With r²SCAN+rVV10, we obtain for rhombohedral SnCd4Se4Te (R3m, #160) a lowest optical phonon at the zone centre (negative if imaginary) of 39.00 cm⁻¹.
With PBEsol, we obtain for trigonal CaCo2As2 (P-3m1, #164) a lowest optical phonon at the zone centre (negative if imaginary) of 102.1 cm⁻¹.
Calculations on MgPb3S4 (C2/m) with SevenNet-l3i5 (machine-learned potential) yield a lowest optical phonon at the zone centre (negative if imaginary) of 40.68 cm⁻¹.
With HSE06+D3(BJ), we obtain for monoclinic ZrReS4 (Cm, #8) a lowest optical phonon at the zone centre (negative if imaginary) of 128.6 cm⁻¹.
Calculations on rhombohedral Cd3HgS2Te2 (R3m, #160) with PET-OMAD-S (machine-learned potential) yield a lowest optical phonon at the zone centre (negative if imaginary) of 21.81 cm⁻¹.
With PBEsol, we obtain for cubic AgAlSn (F-43m, #216) a lowest optical phonon at the zone centre (negative if imaginary) of 147.5 cm⁻¹ and an electrons' mean free path at 300 K of 8.254 nm.
Calculations on trigonal niobium subcarbide (Nb2C) (P-3m1, #164) (uniaxially strained by -2.4% along [0001]) with r2SCAN yield a lowest optical phonon at the zone centre (negative if imaginary) of 156.7 cm⁻¹.
With PBEsol, we obtain for Ta2PdSb3 (P-4m2) a lowest optical phonon at the zone centre (negative if imaginary) of 76.68 cm⁻¹.
With HSE06, we obtain for tetragonal ZrGaAl2 (I4/mmm, #139) (pressure: 10 GPa) a lowest optical phonon at the zone centre (negative if imaginary) of 93.43 cm⁻¹.
Calculations on Li2Cd2PSb (R3m) with AM05 yield a lowest optical phonon at the zone centre (negative if imaginary) of 50.50 cm⁻¹.
With PET-MAD-S 1.6+D3(BJ) (machine-learned potential), we obtain for trigonal Cd3Hg2Zn3S8 (P3m1, #156) (-3% (0001) biaxial strain) a lowest optical phonon at the zone centre (negative if imaginary) of 10.83 cm⁻¹.
With MACE-MPA-0 (machine-learned potential), we obtain for cubic Ni3PtN (Pm-3m, #221) a lowest optical phonon at the zone centre (negative if imaginary) of 103.3 cm⁻¹.
Calculations on orthorhombic CdMg2Se2Te (Cmc21, #36) with PBEsol yield a lowest optical phonon at the zone centre (negative if imaginary) of 37.80 cm⁻¹, a mean electronic relative permittivity of 5.857, a mean lattice thermal conductivity at 300 K of 3.807 W/(m K), a mean lattice thermal conductivity at 300 K with a single isotope of each element of 3.886 W/(m K) and a long-wavelength refractive index (mean over directions) of 2.420.
Calculations on orthorhombic RbInSe (Cmcm, #63) with MACE-MPA-0 (machine-learned potential) yield a lowest optical phonon at the zone centre (negative if imaginary) of 35.34 cm⁻¹.
With r²SCAN+D3(BJ), we obtain for trigonal Pt5S3Se5Te2 (P3m1, #156) (-3% (0001) biaxial strain) a lowest optical phonon at the zone centre (negative if imaginary) of 10.60 cm⁻¹.
Calculations on cubic NaYRuH6 (F-43m, #216) with PBEsol yield a lowest optical phonon at the zone centre (negative if imaginary) of 173.8 cm⁻¹, a mean electronic relative permittivity of 5.533, a long-wavelength refractive index (mean over directions) of 2.352 and a birefringence (extraordinary less ordinary index) of 0.000.
Calculations on chalcopyrite zinc germanium arsenide (I-42d, #122) with LDA yield a lowest optical phonon at the zone centre (negative if imaginary) of 63.06 cm⁻¹.
With MACE-MPA-0 (machine-learned potential), we obtain for trigonal La2AgGa3 (P3m1, #156) (pressure: 1.5 GPa) a lowest optical phonon at the zone centre (negative if imaginary) of 75.86 cm⁻¹.
With PBEsol, we obtain for orthorhombic Ga2Al2N3Sb (Amm2, #38) a lowest optical phonon at the zone centre (negative if imaginary) of 58.84 cm⁻¹.
With vdW-DF2, we obtain for Ca6Se3O2 (C2/m) a lowest optical phonon at the zone centre (negative if imaginary) of 37.10 cm⁻¹.
Calculations on monoclinic In2Al2N3Sb (Pm, #6) (+3% biaxial strain in (100), no Poisson relaxation) with PBEsol yield a lowest optical phonon at the zone centre (negative if imaginary) of 67.32 cm⁻¹.
Calculations on tetragonal TaNb5Ru2 (I4/mmm, #139) with HSE06 yield a lowest optical phonon at the zone centre (negative if imaginary) of 128.7 cm⁻¹.
With HSE06, we obtain for α-Ti (P63/mmc) (+1.5% shear strain between [11-20] and [1-100]) a lowest optical phonon at the zone centre (negative if imaginary) of 67.92 cm⁻¹.
With HSE12s, we obtain for orthorhombic HfZn5 (Cmmm, #65) a lowest optical phonon at the zone centre (negative if imaginary) of 92.57 cm⁻¹.
With GFN1-xTB (tight binding), we obtain for InAl5As3P3 (P3m1) (-3% biaxial strain in the (0001) plane, other dimensions held) a lowest optical phonon at the zone centre (negative if imaginary) of -29.03 cm⁻¹.
With PBEsol, we obtain for monoclinic TeSe3O12 (P2, #3) ([001]–[010] shear strain: +4.5%) a lowest optical phonon at the zone centre (negative if imaginary) of 63.52 cm⁻¹.
With PET-OMat-S (machine-learned potential), we obtain for trigonal Cd3Mg3S2Se4 (P-3m1, #164) a lowest optical phonon at the zone centre (negative if imaginary) of 41.36 cm⁻¹.
Calculations on 1T-platinum(IV) sulfide (+3% (10-10) biaxial strain) with optB88-vdW yield a lowest optical phonon at the zone centre (negative if imaginary) of 273.4 cm⁻¹.
With r2SCAN, we obtain for orthorhombic Mn3Ga2Al (Cmmm, #65) ([010]–[001] shear strain: +3%) a lowest optical phonon at the zone centre (negative if imaginary) of 157.1 cm⁻¹.
Calculations on trigonal Ga4Al2AsSb5 (P3m1, #156) with SevenNet-0 (machine-learned potential) yield a lowest optical phonon at the zone centre (negative if imaginary) of 26.44 cm⁻¹.
With PBEsol, we obtain for tetragonal MnOsAl (P4/nmm, #129) (uniaxially strained by +1% along [100]) a lowest optical phonon at the zone centre (negative if imaginary) of 125.1 cm⁻¹.
Calculations on WTiMo2C4 (Pmm2) with PBEsol yield a lowest optical phonon at the zone centre (negative if imaginary) of 131.5 cm⁻¹.